Calculated properties

Calculations on the isolated neutral Mg–Xe diatomic system (zero of energy at infinitely separated atoms, lowest electronic state obtained) with scalar-relativistic CCSD(T) (remark: not checked against measurements) yield an interaction energy at a separation of 0.2 Å of 11288.6 eV, an interaction energy at a separation of 0.25 Å of 6971.5 eV, an interaction energy at a separation of 0.3 Å of 4648.8 eV, an interaction energy at a separation of 0.35 Å of 3236.3 eV, an interaction energy at a separation of 0.4 Å of 2291.1 eV and an interaction energy at a separation of 0.45 Å of 1661.8 eV.
With scalar-relativistic PBE0, we obtain for an isolated pair of neutral Cd and Ta atoms (lowest electronic state found, relative to the separate atoms) (remark: not checked against measurements; lacks spin-orbit coupling, which matters here) an interaction energy at a separation of 1.1 Å of 163.7 eV, an interaction energy at a separation of 1.2 Å of 106.3 eV, an interaction energy at a separation of 1.3 Å of 69.97 eV, an interaction energy at a separation of 1.4 Å of 46.53 eV, an interaction energy at a separation of 1.5 Å of 31.21 eV and an interaction energy at a separation of 1.6 Å of 21.08 eV.
With scalar-relativistic MP2, we obtain for the isolated neutral Ne–Sr diatomic system (zero of energy at infinitely separated atoms, lowest electronic state obtained) (remark: not checked against measurements) an interaction energy at a separation of 0.5 Å of 803.7 eV, an interaction energy at a separation of 0.6 Å of 469.7 eV, an interaction energy at a separation of 0.7 Å of 275.8 eV, an interaction energy at a separation of 0.8 Å of 166.4 eV, an interaction energy at a separation of 0.9 Å of 104.9 eV and an interaction energy at a separation of 1 Å of 69.30 eV.
Calculations on the isolated neutral B–Ga diatomic system (zero of energy at infinitely separated atoms, lowest electronic state obtained) with scalar-relativistic ωB97M-V (remark: not checked against measurements) yield an interaction energy at a separation of 0.1 Å of 10849.0 eV, an interaction energy at a separation of 0.125 Å of 7529.3 eV, an interaction energy at a separation of 0.15 Å of 5449.9 eV, an interaction energy at a separation of 0.2 Å of 3091.7 eV, an interaction energy at a separation of 0.25 Å of 1907.7 eV and an interaction energy at a separation of 0.3 Å of 1264.3 eV.
Calculations on the isolated neutral Ne–Cr diatomic system (zero of energy at infinitely separated atoms, lowest electronic state obtained) with scalar-relativistic LDA (remark: not checked against measurements) yield an interaction energy at a separation of 0.125 Å of 11688.5 eV, an interaction energy at a separation of 0.15 Å of 8476.8 eV, an interaction energy at a separation of 0.2 Å of 4833.7 eV, an interaction energy at a separation of 0.25 Å of 3008.7 eV, an interaction energy at a separation of 0.3 Å of 2016.0 eV and an interaction energy at a separation of 0.35 Å of 1422.7 eV.
With scalar-relativistic ωB97M-V, we obtain for the isolated neutral Xe–Ta diatomic system (zero of energy at infinitely separated atoms, lowest electronic state obtained) (remark: not checked against measurements; lacks spin-orbit coupling, which matters here) an interaction energy at a separation of 1.2 Å of 141.1 eV, an interaction energy at a separation of 1.3 Å of 97.25 eV, an interaction energy at a separation of 1.4 Å of 67.23 eV, an interaction energy at a separation of 1.5 Å of 46.20 eV, an interaction energy at a separation of 1.6 Å of 31.89 eV and an interaction energy at a separation of 1.8 Å of 15.38 eV.
Calculations on an isolated pair of neutral Al and As atoms (lowest electronic state found, relative to the separate atoms) with scalar-relativistic ωB97M-V (remark: not checked against measurements) yield an interaction energy at a separation of 1.8 Å of 0.552 eV, an interaction energy at a separation of 2 Å of -1.229 eV and an interaction energy at a separation of 2.2 Å of -1.927 eV.
With scalar-relativistic Hartree-Fock, we obtain for the isolated neutral Mg–Sc diatomic system (zero of energy at infinitely separated atoms, lowest electronic state obtained) (remark: not checked against measurements) an interaction energy at a separation of 1 Å of 74.27 eV, an interaction energy at a separation of 1.1 Å of 51.09 eV, an interaction energy at a separation of 1.2 Å of 35.02 eV, an interaction energy at a separation of 1.3 Å of 24.38 eV, an interaction energy at a separation of 1.4 Å of 17.34 eV and an interaction energy at a separation of 1.5 Å of 12.70 eV.
With scalar-relativistic Hartree-Fock, we obtain for the isolated neutral K–Sc diatomic system (zero of energy at infinitely separated atoms, lowest electronic state obtained) (remark: not checked against measurements) an interaction energy at a separation of 0.5 Å of 885.3 eV, an interaction energy at a separation of 0.6 Å of 538.5 eV, an interaction energy at a separation of 0.7 Å of 340.0 eV, an interaction energy at a separation of 0.8 Å of 212.0 eV, an interaction energy at a separation of 0.9 Å of 137.2 eV and an interaction energy at a separation of 1 Å of 94.81 eV.
With scalar-relativistic MP2, we obtain for the isolated neutral He–Xe diatomic system (zero of energy at infinitely separated atoms, lowest electronic state obtained) (remark: the same calculation in r2SCAN missed its lab check on noble gases' repulsion below 80 eV) an interaction energy at a separation of 0.45 Å of 361.2 eV, an interaction energy at a separation of 0.5 Å of 278.7 eV, an interaction energy at a separation of 0.6 Å of 171.3 eV, an interaction energy at a separation of 0.7 Å of 108.0 eV, an interaction energy at a separation of 0.8 Å of 69.98 eV and an interaction energy at a separation of 0.9 Å of 47.10 eV.
With scalar-relativistic MP2, we obtain for the isolated neutral Cu–Nb diatomic system (zero of energy at infinitely separated atoms, lowest electronic state obtained) (remark: not checked against measurements) an interaction energy at a separation of 0.3 Å of 7682.6 eV, an interaction energy at a separation of 0.35 Å of 5155.9 eV, an interaction energy at a separation of 0.4 Å of 3588.9 eV, an interaction energy at a separation of 0.45 Å of 2553.6 eV, an interaction energy at a separation of 0.5 Å of 1870.2 eV and an interaction energy at a separation of 0.6 Å of 1028.8 eV.
Calculations on an isolated pair of neutral Ne atoms (lowest electronic state found, relative to the separate atoms) with scalar-relativistic Hartree-Fock (remark: the same calculation in r2SCAN missed its lab check on noble gases' repulsion below 80 eV) yield an interaction energy at a separation of 0.8 Å of 66.04 eV, an interaction energy at a separation of 0.9 Å of 50.94 eV, an interaction energy at a separation of 1 Å of 35.83 eV, an interaction energy at a separation of 1.1 Å of 24.52 eV, an interaction energy at a separation of 1.2 Å of 15.49 eV and an interaction energy at a separation of 1.3 Å of 9.759 eV.
Calculations on the isolated neutral Ar–As diatomic system (zero of energy at infinitely separated atoms, lowest electronic state obtained) with scalar-relativistic r2SCAN (remark: not checked against measurements) yield an interaction energy at a separation of 3 Å of 0.208 eV, an interaction energy at a separation of 3.25 Å of 0.085 eV and an interaction energy at a separation of 3.5 Å of 0.029 eV.
With scalar-relativistic CCSD(T), we obtain for the isolated neutral I–Au diatomic system (zero of energy at infinitely separated atoms, lowest electronic state obtained) (remark: not checked against measurements) an interaction energy at a separation of 1 Å of 353.0 eV, an interaction energy at a separation of 1.1 Å of 224.1 eV, an interaction energy at a separation of 1.2 Å of 142.6 eV, an interaction energy at a separation of 1.3 Å of 90.90 eV, an interaction energy at a separation of 1.4 Å of 57.89 eV and an interaction energy at a separation of 1.5 Å of 36.56 eV.
Calculations on the isolated neutral H–Mo diatomic system (zero of energy at infinitely separated atoms, lowest electronic state obtained) with scalar-relativistic ωB97M-V (remark: not checked against measurements) yield an interaction energy at a separation of 1.2 Å of 0.924 eV, an interaction energy at a separation of 1.3 Å of -0.592 eV and an interaction energy at a separation of 1.4 Å of -1.539 eV.
With scalar-relativistic CCSD(T), we obtain for the isolated neutral Be–Ca diatomic system (zero of energy at infinitely separated atoms, lowest electronic state obtained) (remark: not checked against measurements) an interaction energy at a separation of 2.2 Å of 1.672 eV and an interaction energy at a separation of 2.4 Å of 1.011 eV.